compound, space group, case, theory, calculated minimum direct band gap [eV]
Ba3ZnN2O(110) surface, P4/mmm, 8.6 Å film, HSE06, 1.422